Within B2GP-PLYP-D3(BJ)//ωB97X-D3(BJ), the gas-phase electron-impact dissociative ionization e + SiOCl2 → SiCl2⁺ + O + 2e (remark: not checked against measurements) is found to have a thermochemical reaction threshold ΔE(0 K) of 14.97 eV.
The reaction O-H* + MoO2Cl2 → O-MoO2Cl* + HCl at a full inhibitor layer of butanethiol (bound by BuSH + OH* → C4H9S* + H2O; 2.7 per nm²) on a-TiO2 (4.1 OH/nm²) (1.46 nm² surface unit cell, gas-phase pressure of 10 Pa) was studied in transition-state theory on HSE06-D3(BJ)//r²SCAN+rVV10 (remark: not checked against measurements; an unconfirmed saddle; one patch of a glass that a learned potential made; with estimated vibrations), where its Arrhenius Ea of the reaction from the adsorbed state at 400 °C equals 0.70 eV, its log k (base 10, k in s⁻¹) for the surface reaction from the adsorbed state at 400 °C equals 8.0, its log10 of the reverse rate constant in s⁻¹ at 400 °C equals 12.7 and its log10 of the reactive sticking probability at 400 °C equals 0.0.
Within r²SCAN-D4//ωB97X-D3(BJ), the gas-phase dissociative electron attachment e⁻ + TaCl4(OSiMe3) → TaCl3(OSiMe3)⁻ + Cl (remark: not checked against measurements) is found to have a thermochemical reaction threshold ΔE(0 K) of 2.61 eV.
Within RPBE//r²SCAN+rVV10, the reaction Hf(HCOO)* + F* + HCOOH(g) → Hf(HCOO)2* + HF(g) at a top Hf atom (originally bonded to 6 F) on HfF4(100) slab (1.52 nm² surface cell) (remark: not checked against measurements) is found to have a reaction energy of the ligand uptake step of 0.32 eV.
adsorbed CO on tetragonal MoSi2(112) (Si termination, 12.1 O/nm² preadsorbed) (surface cell area 1.24 nm²) was studied in rev-vdW-DF2 (remark: the surface itself rearranges; the layer has a lower arrangement that the search missed; may include a further rebuilding of the surface), where its adsorbate net charge from Bader charge analysis equals -0.37 e, its ΔΦ_ads equals 0.12 eV and its highest harmonic vibrational frequency of the adsorbate equals 1925 cm-1.
the pre-reactive complex for the protonolysis reaction ZrCl4 + CH3OH → Zr(CH3O)Cl3 + HCl in the gas phase (in the singlet electronic state) was studied in PW6B95-D3(BJ)//ωB97X-D3(BJ) (remark: not checked against measurements), where its ΔH(298 K) relative to separated reactants equals -72.7 kJ mol⁻¹.
the reaction Ru(chd)(CO)3* → Ru(CO)3* + chd* on Ru(10-11) (chd: 1,3-cyclohexadiene) was studied in optB88-vdW//rev-vdW-DF2 (remark: the same calculation in rev-vdW-DF2 missed its lab check; the saddle has no imaginary mode on a rigid slab; the barrier may be too low, as DFT didn't follow the whole path; an earlier saddle may be higher), where its forward activation barrier from the adsorbed reactant equals 0.21 eV and its ETS relative to the gas-phase reactant equals -3.97 eV.
the dissociation step *BHN(CH3)2 → *N(CH3)2 + *BH on the (321) facet of Mo was studied in r²SCAN+rVV10//rev-vdW-DF2 (remark: the same calculation in rev-vdW-DF2 missed its lab check), where its forward activation barrier from the adsorbed reactant equals 0.91 eV.
one Ti atom filling a single Ru vacancy 4.3 Å beneath the Al-terminated (100) facet of RuAl was studied in BEEF-vdW on rescaled rev-vdW-DF2 geometries (remark: the same calculation in rev-vdW-DF2 missed its lab check on pure metals), where its Ti-for-Ru substitution energy vs. solid titanium and ruthenium equals -0.05 eV.
the gas-phase reaction SiMe2(NMe2)2 + H2O → SiMe2(NMe2)(OH) + HNMe2 was studied in PBE0-D3(BJ) (remark: not checked against measurements; the barrier from the reactants' complex may be much higher), where its single-step enthalpy barrier at 298 K from separated reactants equals 80.4 kJ mol⁻¹ and its S(TS) − ΣS(separated reactants) at 298 K and 1 bar, one step equals -163 J/(mol K).
Within transition-state theory on ωB97M-V//r²SCAN+rVV10, the reaction [C7H17NO2Si]H* + HfCl4 → [C7H17NO2Si]HfCl3* + HCl at a full inhibitor layer of (3-aminopropyl)triethoxysilane (bound by APTES + H* → SiC7H18NO2* + C2H6O; 1.4 per nm²) on amorphous SiO2 with 4.1 OH per nm² (1.45 nm² cell, gas at 10 Pa) (remark: not checked against measurements; from a constrained structure, not a true saddle; one patch of a glass that a learned potential made; the products lie above the transition state; the slab has a lower form; with estimated vibrations) is found to have a log k (base 10, k in s⁻¹) for the surface reaction from the adsorbed state at 250 °C of -0.5.
An O atom (bonded to 4 In at 2.12 to 2.30 Å) in amorphous oxide of In and Ga in the atomic ratio 2:1 (quenched structure 2, no defects) was studied in LAK on r²SCAN geometries (remark: such values missed their lab check; a learned potential made the glass), where its oxygen-17 quadrupolar coupling C_Q equals -1.88 MHz.
The band of the antisymmetric C-H stretch of CH3 bonded to C (2 modes per cell) at the reacting site after the step OH* + EtSH → SEt* + H2O on hydroxyl-terminated monoclinic HfO2(-111) with 2.3 terminal and 2.3 bridged OH per nm² (cell area 1.3 nm²) was studied in PBEsol (remark: not checked against measurements; the product may have lower forms; rough, from few k-points), where its IR intensity per cell summed over both in-plane directions equals 20 km/mol.
Within harmonic transition-state theory on rev-vdW-DF2, the surface reaction MoNI(ads) → MoN(ads) + I(ads) on the Mo/N-terminated (001) plane of β-Mo2N (remark: this method missed its lab check on barriers) is found to have a lg(k_fwd/s⁻¹) at 200 °C of 10.1, a lg(k_fwd/s⁻¹) at 300 °C of 10.5, a lg(k_fwd/s⁻¹) at 400 °C of 10.8 and a lg(k_rev/s⁻¹) at 300 °C, site-normalised, unit coverages of 11.3.
gaseous BH3(OMe2) (name: (dimethyl ether)trihydridoboron) was studied in CCSD(T)//ωB97X-D3(BJ) (remark: not checked against measurements; the ion is at best metastable; a dipole-bound anion wouldn't show in this basis), where its adiabatic electron affinity (AEA) with the anion as a loose complex of fragments equals -0.55 eV.
Within PBEsol, an extra O atom at an interstitial site in a stack of amorphous Al2O3 between TaN(001) electrodes (at interface 2, 1.8 Å away from the last atomic plane of the electrode, 8.0×10¹³ cm⁻²) (remark: one site in one model; not checked against measurements) is found to have a defect formation energy, EF set by the metal electrode, μ from the total energy of the O2 molecule of -5.20 eV.